Computed values

According to GGA-PBEsol, the (101) surface of Ti5Fe4Ga (P4/mmm) (5.7 Å film) has a surface energy σ of 2.79 J/m2.
At the GGA-PBEsol level, the (101) face of tetragonal W4Pt5Cu (P4/mmm) (10.8 Å slab) shows a surface energy σ of 2.87 J/m2.
According to HSE12s, the (101) face of tetragonal CoCuSn4 (P4/mmm) (14.4 Å slab) (remark: doubtful: it includes the strain energy of another functional's geometry) has a surface energy σ of 0.58 J/m2.
At the r²SCAN level, the (101) face of tetragonal Zr3Ti2Ag (P4/mmm) (11.9 Å slab) shows a surface energy σ of 1.77 J/m2.